crystal	symmetry	case	method	remark	result
zinc-blende GaAs	F-43m	substitutional Se impurity at the As site complexed with an interstitial H atom (Se(As)–Hᵢ), μ_tot(q = +2) = 0 μB, μ_tot(q = +1) = 1 μB, q = +1 in a metastable atomic configuration	DD-r²SCAN	one charge is never the lowest (negative U); the pair isn't bound at some charges; such values missed their lab check	relaxation energy in charge state +2, from the equilibrium geometry of charge state +1 0.38 eV; Huang–Rhys factor on the q = +2 potential energy surface, starting from the q = +1 structure 19; energy of the effective phonon mode at charge +2, 1D configuration coordinate for the +2/+1 transition 20 meV; relaxation energy in charge state +1, from the equilibrium geometry of charge state +2 0.31 eV; Huang–Rhys factor on the q = +1 potential energy surface, starting from the q = +2 structure 18; energy of the effective phonon mode at charge +1, 1D configuration coordinate for the +2/+1 transition 17 meV
β-Si₃N₄	-	substitutional C impurity at the Si site complexed with a substitutional Ti impurity at the Si site (C(Si)–Ti(Si)), μ_tot(q = -1) = 1 μB, μ_tot(q = -2) = 0 μB, q = -2 in a metastable atomic configuration	DD-r²SCAN	it has rearranged away from the named sites; a lower electronic state was found; such values missed their lab check	relaxation energy in charge state -1, from the equilibrium geometry of charge state -2 2.07 eV; relaxation energy in charge state -2, from the equilibrium geometry of charge state -1 1.70 eV
wurtzite ZnO	-	substitutional C impurity at the O site (C(O)), μ_tot(q = +3) = 1 μB, μ_tot(q = +2) = 0 μB, q = +3 in a metastable atomic configuration	HISS	one charge is never the lowest (negative U); such values missed their lab check	relaxation energy in charge state +3, from the equilibrium geometry of charge state +2 1.13 eV; Huang–Rhys factor on the q = +3 potential energy surface, starting from the q = +2 structure 68; energy of the effective phonon mode at charge +3, 1D configuration coordinate for the +3/+2 transition 14 meV; relaxation energy in charge state +2, from the equilibrium geometry of charge state +3 1.17 eV; Huang–Rhys factor on the q = +2 potential energy surface, starting from the q = +3 structure 60; energy of the effective phonon mode at charge +2, 1D configuration coordinate for the +3/+2 transition 17 meV
HfSiO4	I41/amd	Si on Hf's site, net spin 1 μB at charge +1 and 0 μB at charge 0	HISS	the same atoms are lower as another defect; such values missed their lab check	relaxation energy in charge state +1, from the equilibrium geometry of charge state 0 1.21 eV; Huang–Rhys factor on the q = +1 potential energy surface, starting from the q = 0 structure 31; energy of the effective phonon mode at charge +1, 1D configuration coordinate for the +1/0 transition 33 meV; relaxation energy in charge state 0, from the equilibrium geometry of charge state +1 1.53 eV; Huang–Rhys factor on the q = 0 potential energy surface, starting from the q = +1 structure 35; energy of the effective phonon mode at charge 0, 1D configuration coordinate for the +1/0 transition 38 meV
rock-salt MgO	-	substitutional Pd impurity at the Mg site (Pd(Mg)), spin-polarized, total moment 1 μB at charge state +1 and 2 μB at charge state 0	HSE06	such values missed their lab check	relaxation energy in charge state +1, from the equilibrium geometry of charge state 0 1.40 eV; Huang–Rhys factor on the q = +1 potential energy surface, starting from the q = 0 structure 19; energy of the effective phonon mode at charge +1, 1D configuration coordinate for the +1/0 transition 67 meV; relaxation energy in charge state 0, from the equilibrium geometry of charge state +1 1.57 eV; Huang–Rhys factor on the q = 0 potential energy surface, starting from the q = +1 structure 22; energy of the effective phonon mode at charge 0, 1D configuration coordinate for the +1/0 transition 67 meV
zinc-blende ZnSe	-	substitutional Sn impurity at the Zn site (Sn(Zn)), spin-polarized, total moment 1 μB at charge state +1 and 0 μB at charge state 0	DD-r²SCAN	such values missed their lab check	relaxation energy in charge state +1, from the equilibrium geometry of charge state 0 0.42 eV; Huang–Rhys factor on the q = +1 potential energy surface, starting from the q = 0 structure 21; energy of the effective phonon mode at charge +1, 1D configuration coordinate for the +1/0 transition 18 meV; relaxation energy in charge state 0, from the equilibrium geometry of charge state +1 0.44 eV; Huang–Rhys factor on the q = 0 potential energy surface, starting from the q = +1 structure 23; energy of the effective phonon mode at charge 0, 1D configuration coordinate for the +1/0 transition 18 meV
wurtzite GaN	P6₃mc	substitutional Mn impurity at the Ga site complexed with an interstitial H atom (Mn(Ga)–Hᵢ), spin-polarized, total moment 4 μB at charge state +1 and 5 μB at charge state 0	r2SCAN	such values missed their lab check	relaxation energy in charge state +1, from the equilibrium geometry of charge state 0 0.59 eV; Huang–Rhys factor on the q = +1 potential energy surface, starting from the q = 0 structure 13; energy of the effective phonon mode at charge +1, 1D configuration coordinate for the +1/0 transition 40 meV; relaxation energy in charge state 0, from the equilibrium geometry of charge state +1 0.66 eV; Huang–Rhys factor on the q = 0 potential energy surface, starting from the q = +1 structure 14; energy of the effective phonon mode at charge 0, 1D configuration coordinate for the +1/0 transition 41 meV
alpha-quartz SiO₂	P3₂21	substitutional C impurity at the Si site complexed with a substitutional F impurity at the O site (C(Si)–F(O)), μ_tot(q = 0) = 1 μB, μ_tot(q = -1) = 0 μB, q = -1 in a metastable atomic configuration	r2SCAN	it has rearranged away from the named sites; such values missed their lab check	relaxation energy in charge state 0, from the equilibrium geometry of charge state -1 1.99 eV; Huang–Rhys factor on the q = 0 potential energy surface, starting from the q = -1 structure 39; energy of the effective phonon mode at charge 0, 1D configuration coordinate for the 0/-1 transition 45 meV; relaxation energy in charge state -1, from the equilibrium geometry of charge state 0 1.72 eV; Huang–Rhys factor on the q = -1 potential energy surface, starting from the q = 0 structure 31; energy of the effective phonon mode at charge -1, 1D configuration coordinate for the 0/-1 transition 49 meV
rutile GeO₂	-	substitutional Fe impurity at the Ge site (Fe(Ge)), μ_tot(q = 0) = 2 μB, μ_tot(q = -1) = 3 μB, q = -1 in a metastable atomic configuration	HSE06	a lower electronic state was found; such values missed their lab check	relaxation energy in charge state 0, from the equilibrium geometry of charge state -1 1.05 eV; Huang–Rhys factor on the q = 0 potential energy surface, starting from the q = -1 structure 15; energy of the effective phonon mode at charge 0, 1D configuration coordinate for the 0/-1 transition 64 meV; relaxation energy in charge state -1, from the equilibrium geometry of charge state 0 1.14 eV; Huang–Rhys factor on the q = -1 potential energy surface, starting from the q = 0 structure 16; energy of the effective phonon mode at charge -1, 1D configuration coordinate for the 0/-1 transition 66 meV
hexagonal La₂O₃	P-3m1	substitutional Bi impurity at the La site (Bi(La)), spin-polarized, total moment 1 μB at charge state +1 and 0 μB at charge state 0	HSE06	one charge is never the lowest (negative U); such values missed their lab check	relaxation energy in charge state +1, from the equilibrium geometry of charge state 0 0.78 eV; Huang–Rhys factor on the q = +1 potential energy surface, starting from the q = 0 structure 20; energy of the effective phonon mode at charge +1, 1D configuration coordinate for the +1/0 transition 30 meV; relaxation energy in charge state 0, from the equilibrium geometry of charge state +1 0.94 eV; Huang–Rhys factor on the q = 0 potential energy surface, starting from the q = +1 structure 25; energy of the effective phonon mode at charge 0, 1D configuration coordinate for the +1/0 transition 32 meV
wurtzite AlN	P63mc	C on N's site next to a vacancy of Al, net spin 1 μB at charge +1 and 0 μB at charge 0, in a metastable form at charge +1	DD-r²SCAN	it has rearranged away from the named sites; one charge is never the lowest (negative U); the same atoms are lower as another defect; such values missed their lab check	relaxation energy in charge state +1, from the equilibrium geometry of charge state 0 0.91 eV; Huang–Rhys factor on the q = +1 potential energy surface, starting from the q = 0 structure 18; energy of the effective phonon mode at charge +1, 1D configuration coordinate for the +1/0 transition 45 meV; relaxation energy in charge state 0, from the equilibrium geometry of charge state +1 1.05 eV; Huang–Rhys factor on the q = 0 potential energy surface, starting from the q = +1 structure 19; energy of the effective phonon mode at charge 0, 1D configuration coordinate for the +1/0 transition 50 meV
diamond (C)	-	substitutional Sn atom complexed with an interstitial H atom (Sn(C)–Hᵢ), spin-polarized, total moment 0 μB at charge state +1 and 1 μB at charge state 0	HISS	the pair isn't bound at some charges; such values missed their lab check	relaxation energy in charge state +1, from the equilibrium geometry of charge state 0 1.75 eV; relaxation energy in charge state 0, from the equilibrium geometry of charge state +1 0.93 eV
2H-MoS₂	-	substitutional F impurity at the S site (F(S)), spin-polarized, total moment 0 μB at charge state +1 and 1 μB at charge state 0	r2SCAN	such values missed their lab check	relaxation energy in charge state +1, from the equilibrium geometry of charge state 0 0.35 eV; Huang–Rhys factor on the q = +1 potential energy surface, starting from the q = 0 structure 11; energy of the effective phonon mode at charge +1, 1D configuration coordinate for the +1/0 transition 32 meV; relaxation energy in charge state 0, from the equilibrium geometry of charge state +1 0.26 eV; Huang–Rhys factor on the q = 0 potential energy surface, starting from the q = +1 structure 12; energy of the effective phonon mode at charge 0, 1D configuration coordinate for the +1/0 transition 21 meV
rutile TiO2	P42/mnm	Tc on Ti's site, net spin 0 μB at charge +3 and 1 μB at charge +2	HSE06	depends on the cell's size; such values missed their lab check	relaxation energy in charge state +3, from the equilibrium geometry of charge state +2 0.90 eV; Huang–Rhys factor on the q = +3 potential energy surface, starting from the q = +2 structure 15; energy of the effective phonon mode at charge +3, 1D configuration coordinate for the +3/+2 transition 52 meV; relaxation energy in charge state +2, from the equilibrium geometry of charge state +3 0.92 eV; Huang–Rhys factor on the q = +2 potential energy surface, starting from the q = +3 structure 16; energy of the effective phonon mode at charge +2, 1D configuration coordinate for the +3/+2 transition 51 meV
beta-Ga₂O₃	-	substitutional Ca impurity at the Ga site complexed with an O vacancy (Ca(Ga)–V(O)), with the O site 3-coordinated by Ga (⟨d⟩ = 1.91 Å) and the Ga site 6-coordinated by O (⟨d⟩ = 2.00 Å), net spin moment 0 μ_B at q = +1, 1 μ_B at q = 0	r2SCAN	one charge is never the lowest (negative U); from an extrapolated curve; such values missed their lab check	relaxation energy in charge state 0, from the equilibrium geometry of charge state +1 2.52 eV
ordered Hf₀.₅Zr₀.₅O₂	Pc	substitutional Y impurity at the Zr site complexed with an O vacancy (Y(Zr)–V(O)), O position, neighbour shell 1 Hf + 2 Zr averaging 2.11 Å, spin moment 1 μB at q = 0, 0 μB at q = -1, metastable at q = -1	HISS	the pair isn't bound at some charges; such values missed their lab check	relaxation energy in charge state 0, from the equilibrium geometry of charge state -1 0.99 eV; Huang–Rhys factor on the q = 0 potential energy surface, starting from the q = -1 structure 25; energy of the effective phonon mode at charge 0, 1D configuration coordinate for the 0/-1 transition 32 meV; relaxation energy in charge state -1, from the equilibrium geometry of charge state 0 0.93 eV; Huang–Rhys factor on the q = -1 potential energy surface, starting from the q = 0 structure 24; energy of the effective phonon mode at charge -1, 1D configuration coordinate for the 0/-1 transition 31 meV